compound & symmetry & system & functional & remark & result \\
\hline
zirconium disilicide & No. 63 & O trapped at a vacancy of Zr & PBEsol on rescaled r2SCAN geometries & not checked against measurements & log₁₀ c$_v$ for 50% O trapping at 100 °C (c$_v$ in vacancies per host atom) -12.2; log₁₀ c$_v$ for 50% O trapping at 400 °C (c$_v$ in vacancies per host atom) -7.1; log₁₀ c$_v$ for 50% O trapping at 800 °C (c$_v$ in vacancies per host atom) -4.8 \\
gold dialuminide & No. 225 & free-standing 1.1 nm thick (100) film, 7 atomic layers, Al-terminated on both sides, T = 300 K, transport along [001] & PBEsol + non-self-consistent spin-orbit coupling on rescaled r2SCAN geometries & not checked against measurements & ballistic electrical conductance per unit width with a rigid -0.2 eV shift of the Fermi level 9.57 G₀/nm; ballistic electrical conductance per unit width with a rigid -0.1 eV shift of the Fermi level 10.3 G₀/nm; ballistic electrical conductance per unit width with a rigid +0.1 eV shift of the Fermi level 10.2 G₀/nm; ballistic electrical conductance per unit width with a rigid +0.2 eV shift of the Fermi level 9.85 G₀/nm \\
ditantalum silicide & No. 140 & free-standing 0.39 nm thick (101) film, slab of 6 atomic planes cleaved to leave Ta 0.34 Å above the underlying Si plane on each face, conduction along [1-1-1] at 300 K & PBEsol + non-self-consistent spin-orbit coupling on rescaled r2SCAN geometries & not checked against measurements & ballistic electrical conductance per unit width with a rigid -0.2 eV shift of the Fermi level 3.06 G₀/nm; ballistic electrical conductance per unit width with a rigid -0.1 eV shift of the Fermi level 2.71 G₀/nm; ballistic electrical conductance per unit width with a rigid +0.1 eV shift of the Fermi level 2.05 G₀/nm; ballistic electrical conductance per unit width with a rigid +0.2 eV shift of the Fermi level 1.95 G₀/nm \\
4H-SiC & P63mc & interstitial C next to interstitial H, net spin 1 μB at charge 0 and 0 μB at charge -1, in a metastable form at charge -1 & r2SCAN + one-dimensional multiphonon theory with HSE06 coupling & such values missed their lab check badly, and real capture can be far faster & direct multiphonon-emission cross section for conduction-band electron capture at room temperature, q = 0 6.5e-16 cm² \\
amorphous In-Zn oxide (In:Zn = 1:1) & - & O atom (bonded to 1 In and 3 Zn; 2.89 Å from the defect) at an O vacancy with one H 2.3 Å away (charge -1; as H on metal; the missing O was bonded to 1 In and 3 Zn; the metals nearest to the vacant site are In at 1.9 Å, Zn at 2.0 Å, Zn at 2.2 Å, Zn at 2.2 Å and In at 3.0 Å) & HSE06 on r2SCAN geometries & such values missed their lab check; a learned potential made the glass; it may ionize in a larger cell; metals trap two of the electrons, and in HSE06 such forms are almost never as stable as charge +1 & nuclear quadrupole coupling constant C_Q of ¹⁷O 3.74 MHz \\
amorphous gallium zinc oxide with an atomic Ga:Zn ratio of 2:1 & - & O atom (bonded to 2 Ga and 1 Zn; 2.48 Å from the defect) at interstitial H (charge -1; as a hydroxyl; nearest metals Ga at 2.5 Å, Zn at 2.6 Å, Ga at 2.7 Å, Zn at 2.7 Å and Zn at 2.9 Å) & r²SCAN & such values missed their lab check; a learned potential made the glass; metals trap two of the electrons; includes a lasting rearrangement of the glass & nuclear quadrupole coupling constant C_Q of ¹⁷O 4.01 MHz; quadrupolar asymmetry 0.52 \\
clean Pt(111) single-crystal surface & - & ordered monolayer of the phosphonic acid C10H6F17O3P (R-PO(OH)2 → RPO3H* + ½ H2, R = 1H,1H,2H,2H-perfluorodecyl), packing density 3.75 molecules/nm², 1 per supercell & r2SCAN+rVV10 on rev-vdW-DF2 geometries & not checked against measurements & per-molecule reaction energy ΔE$_r$ (from the uncoated surface and gaseous reactant, ΔE$_r$ < 0 favorable) -1.85 eV; Φ$_{bare}$ 5.84 eV \\
A-lanthanum sesquioxide & - & complex formed by an O-site vacancy and La-site Si, charge +3, at a 4-fold site of O, 6-fold site of O and a 4-fold site of O, C1 symmetry, local vibrational mode: the 2nd highest of 4 & r²SCAN & its lab check passed, but had no case like this & harmonic vibrational frequency 822 cm-1; harmonic vibrational frequency with silicon-30 substituted for the defect's silicon-28 atom 809 cm-1 \\